[r2SCAN's bands with HSE06's correction to the gap (with spin-orbit coupling)] half-Heusler TiPdSn [F-43m], temperature: 300, doping: 20: calculated signed energy gap Eg including SOC (negative for overlapping bands) = 0.70 eV